PBEsol gives HfCd2 (space group P63/mmc, #194) (biaxial ε_∥ = +1%, (0001) plane) a volume of 20.4 Å³ per atom. revTPSS gives MoSiC2 (space group P63mc, #186) (remark: doubtful: it includes the strain energy of another functional's geometry) a formation energy of 0.27 eV per atom. r2SCAN gives a sheet of BiSbSe3 (biaxially strained in plane by +1.2%) a calculated band gap of 0.79 eV. PBEsol predicts that Pt5NiGe3Si (space group Amm2, #38) (+0.75% shear deformation between [010] and [100]) has a mean distance to the nearest neighbour of 2.462 Å, a shortest distance from Pt to its first shell of neighbours of 2.409 Å and a longest distance from Pt to its first shell of neighbours of 2.979 Å. TPSS predicts that In3Al2N2Sb3 (space group Imm2, #44) (remark: doubtful: it includes the strain energy of another functional's geometry) has a formation energy of 0.04 eV per atom. In experiments on unstrained BaTiO3 (Pm-3m), the band gap is 3.41 eV (thermal gap from high-temperature equilibrium conductivity (above 600 C), conductivity minimum vs PO2). GW (G0W0@PBEsol) gives cubic BaTiO3 (space group Pm-3m, #221) (biaxial ε_∥ = +1.6%, (001) plane) a calculated smallest direct gap of 3.170 eV. rev-vdW-DF2 gives W4Te7S (space group Cm) a density of 9.337 g/cm³, a mean distance to the nearest neighbour of 2.656 Å, a lattice constant a of 28.71 Å, a lattice constant b of 3.487 Å, a lattice constant c of 6.032 Å and a β of the conventional cell of 102.0 °. PBEsol predicts that Sr2TiSnO6 (space group P4/mmm, #123) (+1.12% shear deformation between [001] and [100]) has an energy relative to the unstrained cell of 0.467 meV/atom and a shear stress of 1.074 GPa. PBEsol gives ZrNb4TaN6 (space group P3m1, #156) a density of states within about 0.4 eV of the Fermi level of 0.415 states/eV per atom. SevenNet-l3i5 (machine-learned potential) gives Nb2Ni2GeSi3 (space group Pm) (remark: doubtful: it relaxed to a cell whose proportions differ from the given one's by over 8%) a shear modulus (Hill average) of 50.69 GPa and a Young's modulus (Hill average) of 135.7 GPa. Experimentally, unstrained Al2Se3 (defect wurtzite, P63mc) has a density of 3.91 g/cm³. PBE+D3(BJ) predicts that Al2Se3 (space group P-3m1, #164) (uniaxial [1-100] strain of +0.8%) has a lattice constant a of 3.673 Å, a lattice constant c of 9.229 Å, a density of 4.504 g/cm³, a mean distance to the nearest neighbour of 2.504 Å, a shortest distance from Se to its first shell of neighbours of 2.446 Å and a longest distance from Se to its first shell of neighbours of 2.768 Å. PBE gives CuAl4 (space group Ccce, #68) (at p = 7.5 GPa) a density of states within about 0.2 eV of the Fermi level of 0.307 states/eV per atom. PET-MAD-S 1.6 (machine-learned potential) predicts that Ge3Si (space group R-3m, #166) (biaxial ε_∥ = +1.5%, (0001) plane) has an energy relative to the unstrained cell of 4.688 meV/atom and a mean in-plane stress, positive in tension of 2.205 GPa. MACE-MPA-0 (machine-learned potential) predicts that AuBiSe2 (space group P3m1) has a formation energy of -0.08 eV per atom. r2SCAN+D3(BJ)-ATM predicts that a sheet of ZrTiTe4 (-1.2% biaxial strain in its plane) has an energy relative to the unstrained cell of 2.658 meV/atom and a mean in-plane stress, positive in tension of -0.841 N/m. PET-OMAD-S (machine-learned potential) predicts that Sn3Si5 (space group P3m1, #156) has a lowest optical phonon at the zone centre (negative if imaginary) of 41.43 cm⁻¹. PBE predicts that HfZr2O6 (space group Immm, #71) has a volume of 11.1 Å³ per atom. LDA predicts that alpha-SnO has a density of states within about 0.2 eV of the Fermi level of 0.071 states/eV per atom, a shear modulus (Hill average) of 31.86 GPa, a Young's modulus (Hill average) of 77.76 GPa, an elastic constant C11 of 107.5 GPa, an elastic constant C12 of 88.91 GPa and an elastic constant C13 of 13.73 GPa. MACE-MPA-0 (machine-learned potential) predicts that Mg3ZnO4 (space group R3m, #160) (biaxial ε_∥ = -1%, (0001) plane) has an energy relative to the unstrained cell of 2.206 meV/atom and a mean in-plane stress, positive in tension of -3.635 GPa. LDA predicts that AuBe5-type ZrNi5 (space group F-43m, #216) (biaxial ε_∥ = +1.2%, (111) plane) has a density of states within about 0.2 eV of the Fermi level of 1.212 states/eV per atom, a spin polarisation near the Fermi level of -28.22 % and a largest spin moment on one atom of 0.293 μB. LAK predicts that GeSn4C (space group P3m1, #156) has a formation energy of 0.58 eV per atom. PBE predicts that InAl4Sb5 (space group R3m) has a volume of 31.6 Å³ per atom. r2SCAN predicts that TiCo2Be (space group Fm-3m, #225) has a volume of 10.6 Å³ per atom. vdW-DF-C09 gives La2NiAlO6 (space group P4/mmm, #123) (remark: doubtful: it includes the strain energy of another functional's geometry) a formation energy of -3.06 eV per atom.